Formula & System & Method & Remark & Result \\
\hline
amorphous gallium-zinc oxide (2:1 Ga:Zn) & Ga atom (bonded to 4 O; 3.22 Å from the defect) at an O vacancy holding two H (charge 0; as two H on metals; the missing O was bonded to 3 Ga; nearest metals Ga at 1.8 Å, Ga at 2.1 Å, Ga at 2.2 Å, Zn at 3.4 Å and Ga at 3.5 Å) & LAK on r2SCAN geometries & such values missed their lab check; a learned potential made the glass & quadrupole coupling C_Q of ⁷¹Ga -12.3 MHz \\
amorphous gallium-zinc oxide (5:1 Ga:Zn) & Ga atom (with a share of the trapped electrons; neighbours O at 1.92, 1.93 and 1.99 Å; nearest metal Ga at 2.53 Å; 1.47 Å from the defect) at an O vacancy (charge 0; the missing O was bonded to 3 Ga; nearest metals Ga at 1.5 Å, Ga at 1.6 Å, Ga at 2.3 Å, Ga at 3.4 Å and Ga at 3.4 Å) & LAK on r2SCAN geometries & such values missed their lab check; a learned potential made the glass & quadrupole coupling C_Q of ⁷¹Ga 27.5 MHz; field-gradient asymmetry η 0.82 \\
amorphous oxide with a metal composition of In:Ga:Zn = 2:3:1 & Ga atom (bonded to 4 O; 2.78 Å from the defect) at interstitial H (charge -1; as a hydroxyl; nearest metals Ga at 2.6 Å, Ga at 2.6 Å, Ga at 2.8 Å, Ga at 3.4 Å and Zn at 3.4 Å) & r²SCAN & such values missed their lab check; a learned potential made the glass; it may ionize in a larger cell; metals trap two of the electrons, and in HSE06 such forms are almost never as stable as charge +1 & quadrupole coupling C_Q of ⁷¹Ga 15.1 MHz; field-gradient asymmetry η 0.64 \\
amorphous Ga-Zn oxide (Ga:Zn = 1:1) & Ga atom (bonded to 4 O; 2.16 Å from the defect) at an O vacancy (charge +2; the missing O was bonded to 2 Ga and 1 Zn; nearest metals Zn at 1.6 Å, Ga at 2.2 Å, Ga at 2.6 Å, Zn at 3.2 Å and Ga at 3.3 Å) & HSE06 on r2SCAN geometries & such values missed their lab check; a learned potential made the glass; includes a lasting rearrangement of the glass & quadrupole coupling C_Q of ⁷¹Ga 21.9 MHz \\
amorphous In-Ga oxide (In:Ga = 2:1) & Ga atom (bonded to 4 O; 3.94 Å from the defect) at an O vacancy (charge +2; the missing O was bonded to 4 In; nearest metals In at 1.8 Å, In at 2.3 Å, In at 2.5 Å, In at 2.8 Å and Ga at 3.5 Å) & LAK on r2SCAN geometries & such values missed their lab check; a learned potential made the glass; includes a lasting rearrangement of the glass & quadrupole coupling C_Q of ⁷¹Ga 22.7 MHz \\
a-Ga$_2$O$_3$ & Ga atom (bonded to 5 O; 3.60 Å from the defect) at an O vacancy (charge 0; the missing O was bonded to 3 Ga; nearest metals Ga at 1.6 Å, Ga at 1.7 Å, Ga at 1.8 Å, Ga at 3.2 Å and Ga at 3.4 Å) & LAK on r2SCAN geometries & such values missed their lab check; a learned potential made the glass & quadrupole coupling C_Q of ⁷¹Ga -13.2 MHz \\
amorphous In-Ga-Zn oxide (In:Ga:Zn = 3:2:1) & Ga atom (bonded to 5 O; 2.38 Å from the defect) at interstitial H (charge -1; as a hydroxyl; nearest metals Zn at 2.4 Å, Ga at 2.4 Å, Ga at 2.5 Å, Ga at 2.7 Å and In at 2.9 Å) & LAK on r2SCAN geometries & such values missed their lab check; a learned potential made the glass; metals trap two of the electrons, and in HSE06 such forms are almost never as stable as charge +1; includes a lasting rearrangement of the glass; the sign means little, as η is near 1 & quadrupole coupling C_Q of ⁷¹Ga -21.2 MHz \\
amorphous In-Ga oxide (In:Ga = 1:5) & Ga atom (bonded to 4 O at 1.77 to 1.88 Å), defect-free, quenched sample 4 & LAK on r2SCAN geometries & such values missed their lab check; a learned potential made the glass & quadrupole coupling C_Q of ⁷¹Ga -16.2 MHz \\
amorphous In-Ga oxide (In:Ga = 1:2) & Ga atom (bonded to 4 O; 3.59 Å from the defect) at an O vacancy (charge +2; the missing O was bonded to 1 In and 2 Ga; nearest metals In at 2.4 Å, Ga at 2.5 Å, Ga at 2.6 Å, Ga at 2.8 Å and Ga at 3.2 Å) & r²SCAN & such values missed their lab check; a learned potential made the glass; includes a lasting rearrangement of the glass & quadrupole coupling C_Q of ⁷¹Ga 18.8 MHz; field-gradient asymmetry η 0.88 \\
amorphous In-Ga-Zn oxide (In:Ga:Zn = 1:4:1) & Ga atom (bonded to 5 O; 3.14 Å from the defect) at interstitial H (charge -1; as H on metal; nearest metals Zn at 1.8 Å, In at 1.9 Å, Ga at 2.9 Å, Zn at 2.9 Å and In at 3.1 Å) & HSE06 on r2SCAN geometries & such values missed their lab check; a learned potential made the glass; usually not the lowest form at this charge & quadrupole coupling C_Q of ⁷¹Ga 13.4 MHz \\
amorphous In-Ga-Zn oxide (In:Ga:Zn = 4:1:1) & Ga atom (bonded to 4 O; 3.65 Å from the defect) at interstitial H (charge -1; as H on metal; nearest metals Zn at 1.8 Å, In at 1.8 Å, Zn at 3.2 Å, Ga at 3.4 Å and Ga at 3.7 Å) & LAK on r2SCAN geometries & such values missed their lab check; a learned potential made the glass; usually not the lowest form at this charge; includes a lasting rearrangement of the glass & quadrupole coupling C_Q of ⁷¹Ga 16.3 MHz \\
amorphous gallium-zinc oxide (1:5 Ga:Zn) & Ga atom (neighbours O at 1.84, 1.84 and 1.85 Å; H at 1.67 Å; nearest metal Zn at 3.04 Å; 1.67 Å from the defect) at an O vacancy holding one H (charge +1; as H on metal; the missing O was bonded to 1 Ga and 2 Zn; nearest metals Ga at 1.7 Å, Zn at 1.9 Å, Zn at 2.1 Å, Ga at 3.2 Å and Zn at 3.2 Å) & LAK on r2SCAN geometries & such values missed their lab check; a learned potential made the glass & quadrupole coupling C_Q of ⁷¹Ga 7.1 MHz; field-gradient asymmetry η 0.46 \\